{"compound": "GaAlIn2P3As", "space_group": "Cm, #8", "system": "under biaxial strain of +1% in the (010) plane", "method": "DFT-PBEsol", "lowest optical phonon at the zone centre (negative if imaginary) [cm⁻¹]": 62.10}
{"compound": "SnHgAg2SSe3", "space_group": "Cm, #8", "method": "DFT-r2SCAN", "remark": "without LO-TO splitting", "top optical phonon [cm-1]": 314}